DFT results

According to DFT (r2SCAN), C on Si's site next to Ti on Si's site in 4H-SiC [P63mc] (4H polytype, charge 0, on the Si site with 4 C at 1.88 to 1.89 Å) (remark: such values missed their lab check) has a Si 2p initial-state CLS (binding-energy scale, perfect-crystal reference) of one atom at a distance of 2.6 Å from the defect centre of 0.06 eV, a C 1s initial-state CLS (binding-energy scale, perfect-crystal reference) of one atom at a distance of 3.0 Å from the defect centre of 0.73 eV, an initial-state C 1s BE shift vs. pristine bulk (one atom at 3.4 Å from the defect center, lower-valued of 2 distinct environments there) of -0.40 eV, an initial-state C 1s core-level binding energy shift relative to the pristine crystal for an atom 3.4 Å from the defect center (higher value of 2 inequivalent site types at that distance) of 0.25 eV, an initial-state Si 2p BE shift vs. the perfect crystal (avg. of 4 atoms, 4.0 Å from defect center) of 0.01 eV and a Si 2p initial-state CLS (binding-energy scale, perfect-crystal reference) of one atom at a distance of 4.5 Å from the defect centre of -0.06 eV.